Calculated properties

Formula  Symmetry  Case  Method  Remark  Result
dried a-SiO2 with strained, exposed Si sites and 1.4 free OH/nm²  -  reaction O-H* + Ge2H6 → O-GeH2(GeH3)* + H2, 1.45 nm² cell  HSE06-D3(BJ)//r2SCAN+rVV10  not checked against measurements; one patch of a glass that a learned potential made; the slab has a lower form  adsorbed-product state energy with respect to the isolated reactants -0.62 eV; ΔE_rxn (separated reactants → separated products) -0.55 eV; reaction energy for desorption of the gaseous product 0.08 eV
titanium-doped Hf0.5Zr0.5O2, monoclinic P21/c polymorph, 6.25% cation-site doping  -  clamped to the polar phase's (111) plane at 0% biaxial strain, in its own lowest orientation, one quasi-random Hf15Zr15Ti2O64 cell  r2SCAN+rVV10  not checked against measurements; the monoclinic phase is strongly distorted  shortest pseudocubic lattice parameter 5.054 Å; b_pc (a_pc ≤ b_pc ≤ c_pc) 5.162 Å; largest of the three pseudocubic cell lengths 5.387 Å
InGaZnO4 (amorphous, low density, 4.75 g/cm³)  -  Zn atom (bonded to 3 O; to 4 O without the defect; 2.49 Å from the defect) at an O vacancy holding one H (charge +1; as H on metal; the missing O was bonded to 2 In and 1 Zn; nearest metals In at 2.1 Å, Zn at 2.5 Å, In at 2.6 Å, Zn at 2.9 Å and Zn at 3.7 Å)  LAK on r2SCAN geometries  such values missed their lab check; a learned potential made the glass  C_Q(⁶⁷Zn) 58.6 MHz
4H-SiC  P6_3mc  interstitial F next to a substitutional Cl impurity at the C site, in its lowest form at each charge  r2SCAN  not checked against measurements  lowest principal value of the force dipole tensor at defect charge q = 0 (positive when it dilates the crystal) 24.0 eV; second-largest principal component of the elastic dipole tensor for charge state 0 (positive if the defect expands the lattice) 28.4 eV; elastic dipole tensor, max. principal value (q = 0, > 0 for expansion) 33.2 eV
monoclinic PdBa2P3  P2_1/c  r2SCAN structure, axes a < b < c  HSE06  without dispersion, so weakly bound layers or chains may lie too far apart  average Fermi velocity 3.77 ×10⁵ m/s
H at an interstitial site in amorphous In-Ga oxide (In:Ga = 2:1 at. ratio)  -  180-atom sample no. 2, Fermi level at the conduction band minimum, against ½H2  HSE06  a learned potential made the glass; the activation energy is too high, to judge by measurements  E_f + E_m (lowest formation energy, long-range migration barrier), q = +1 0.11 eV
180° domain wall on the (10-10) plane in wurtzite MgSe  -  the zigzag inversion boundary IDB*, at -3% biaxial strain across the polar axis  r2SCAN+rVV10  this method missed its lab check  interfacial expansion normal to the DW 7 pm
In-atom interstitial in amorphous SiCN:H film material with hydrogen concentration of 39 at.%  -  mean over cells' lowest sites  PBEsol on r2SCAN geometries  not checked against measurements; the glass is a bond-switching model; inside a band  (1+/3+) transition level above the valence band -0.66 eV